- SiH4 on acac-precovered Ir(111) (3.1 acac/nm²), 1.61 nm² cell, acac: acetylacetonate: RPBE//rev-vdW-DF2 (remark: the layer has a lower arrangement that the search missed; the search may have missed a lower arrangement of the layer; a rough estimate, and no saddle) penetration energy of the molecule through the preadsorbed layer vs. gas phase 0.59 eV